Compound; Space group; System; Theory; Remark; Result
Sc₂RuAl₃(101̄0) surface; P6₃/mmc; 13.7 Å film; HSE06; -; N(E) within ~0.2 eV of E_F 0.489 states/eV per atom
Sc₆Zn₅Si(0 1 0) surface; Cmmm; 7.0 Å film; HSE06; -; N(E) within ~0.2 eV of E_F 0.596 states/eV per atom
TiTa8; I4/mmm; (100) surface, 19.6 Å film; r²SCAN; -; N(E) within ~0.2 eV of E_F 1.220 states/eV per atom
ScHfCoZn(1 1 0) surface; P4mm; 9.0 Å film; r²SCAN+rVV10; -; "N(E) within ~0.2 eV of E_F 0.639 states/eV per atom; near-E_F spin polarization 6.63 %; maximum site-projected spin moment 1.453 μ_B"
TiF; R3̄m; sheet, 4 layers; HSE06+D3(BJ); -; N(E) within ~0.2 eV of E_F 0.258 states/eV per atom
TiV₂(101̄0) surface; P6₃/mmc; 13.0 Å film; r²SCAN; -; N(E) within ~0.2 eV of E_F 1.653 states/eV per atom
SrMgLaIn; -; (110) film, about 14 Å thick, with Pb for the outermost In; GGA-PBEsol; -; N(E) within ~0.2 eV of E_F 0.855 states/eV per atom
Y₃Ru₂Zn; P4/mmm; -; BEEF-vdW; -; N(E) within ~0.2 eV of E_F 0.646 states/eV per atom
Sc₃PdGa₂; P4/mmm; -; r²SCAN; -; N(E) within ~0.2 eV of E_F 0.394 states/eV per atom
Co₄NiAl₅; P4/mmm; -; HISS; -; N(E) within ~0.2 eV of E_F 0.211 states/eV per atom
Ta₂Rh₃(0 1 0) surface; Fdd2; 13.1 Å film; HSE06; -; N(E) within ~0.2 eV of E_F 0.567 states/eV per atom
Nb₃Rh₇(1 0 0) surface; C2/m; 6.9 Å film; LDA; -; N(E) within ~0.2 eV of E_F 0.796 states/eV per atom
LaPtRhGe₂(1 0 0) surface; P4/nmm; 8.5 Å film; r²SCAN+SOC; -; N(E) within ~0.2 eV of E_F 0.609 states/eV per atom
Mo₂CoNi₂Si₄; P3̄m1; -; GGA-PBEsol; -; "N(E) within ~0.2 eV of E_F 0.948 states/eV per atom; Hill shear modulus 73.25 GPa; Hill-averaged Young's modulus 195.2 GPa; elastic constant C11 286.8 GPa; elastic constant C12 128.0 GPa; elastic constant C13 155.3 GPa"
CaLaZnIn; F-43m; (110) surface, 8.0 Å film; vdW-DF3-opt1; doubtful; N(E) within ~0.2 eV of E_F 0.653 states/eV per atom
CrRu₂(0 1 0) surface; Pnma; 8.0 Å film; r²SCAN; doubtful: a missing or small moment may come from starting with too little spin, or none; N(E) within ~0.2 eV of E_F 0.987 states/eV per atom
Ru₃Pt₅(1 1 0) surface; P4/mmm; 3.8 Å film; GGA-PBEsol; doubtful; N(E) within ~0.2 eV of E_F 1.355 states/eV per atom
EuAgSeF; -; (101) film, about 11 Å thick, with S for the outermost Se; GGA-PBEsol; -; "N(E) within ~0.2 eV of E_F 2.541 states/eV per atom; near-E_F spin polarization 98.47 %; maximum site-projected spin moment 6.721 μ_B"
L21 TiCu₂Al; -; -; HSE06; -; "N(E) within ~0.2 eV of E_F 0.326 states/eV per atom; mean Fermi velocity ⟨v_F⟩ 6.563 10⁵ m/s"
IrAg₂CuAl₄(112̄0) surface; P3m1; 6.3 Å film; LDA; doubtful: the cells may differ in a second way, such as a distortion that only some of them made, so their differences needn't come from the stated change; N(E) within ~0.2 eV of E_F 0.456 states/eV per atom
HfCuGe₂; P4/nmm; -; LDA; -; N(E) within ~0.2 eV of E_F 0.387 states/eV per atom
Au4In2SnSb; I4/mmm; (100) surface, 14.0 Å film; HISS; doubtful; N(E) within ~0.2 eV of E_F 0.391 states/eV per atom
Y₃PS₂(112̄0) surface; P3̄m1; 5.8 Å film; GGA-PBEsol; -; N(E) within ~0.2 eV of E_F 0.353 states/eV per atom
IrIn3; Pnma; (110) surface, 13.9 Å film; r²SCAN; -; N(E) within ~0.2 eV of E_F 0.367 states/eV per atom
Co4Cu; I4/m; (101) surface, 8.9 Å film; GGA-PBEsol; -; "N(E) within ~0.2 eV of E_F 1.132 states/eV per atom; near-E_F spin polarization -71.66 %; maximum site-projected spin moment 1.890 μ_B"
TiNb₃C₂P₂(112̄0) surface; P3m1; 6.5 Å film; LDA; -; N(E) within ~0.2 eV of E_F 0.613 states/eV per atom
HfPdCuSi₂(1 0 0) surface; I4̄m2; 7.5 Å film; HSE12s; -; N(E) within ~0.2 eV of E_F 0.272 states/eV per atom
Nb₂RhCo₂(1 0 0) surface; P4/mbm; 10.1 Å film; HSE06; -; N(E) within ~0.2 eV of E_F 0.565 states/eV per atom
LaYZn₂In₂(112̄0) surface; P3̄m1; 4.6 Å film; r²SCAN; -; N(E) within ~0.2 eV of E_F 0.837 states/eV per atom
Ta5Mo2; I4/mmm; -; GGA-PBEsol; -; N(E) within ~0.2 eV of E_F 0.989 states/eV per atom
BaIrRhSi₂(1 0 0) surface; I4̄m2; 6.1 Å film; GGA-PBEsol; -; N(E) within ~0.2 eV of E_F 0.538 states/eV per atom
EuPd3; -; (111) film, about 7 Å thick, with La for the outermost Eu; PBEsol+U; -; "N(E) within ~0.2 eV of E_F 0.708 states/eV per atom; near-E_F spin polarization 42.77 %; maximum site-projected spin moment 6.626 μ_B"